Calculated properties

Calculations on V5Ni (space group P2/m) with DFT-PBEsol (remark: doubtful: it relaxed to a cell whose proportions differ from the given one's by over 8%) yield a mean atomic volume of 12.5 Å³/atom.

With DFT (LDA), we obtain for Pb4MgTe2S2Se (space group C2/m) a mean atomic volume of 26.6 Å³/atom.